First-principles data

Crystal	Symmetry	Functional	Result
monoclinic YScZr₂P₄	#10	DFT-r2SCAN	second-order elastic constant C11 213 GPa; second-order elastic constant C12 58.2 GPa; second-order elastic constant C13 80.7 GPa; second-order elastic constant C22 214 GPa; second-order elastic constant C23 80.7 GPa; second-order elastic constant C33 191 GPa
rhombohedral TiSn(BO₃)₂	#148	DFT-r2SCAN	second-order elastic constant C15 -11.9 GPa
trigonal CaSbAsO₆	#163	DFT-r2SCAN	second-order elastic constant C11 292 GPa; second-order elastic constant C12 126 GPa; second-order elastic constant C13 58.4 GPa; second-order elastic constant C33 131 GPa; second-order elastic constant C44 50.8 GPa; second-order elastic constant C15 16.5 GPa
hexagonal Hf₆RhSe₂	#189	DFT-r2SCAN	second-order elastic constant C11 216 GPa; second-order elastic constant C12 92.6 GPa; second-order elastic constant C13 106 GPa; second-order elastic constant C33 214 GPa; second-order elastic constant C44 84.5 GPa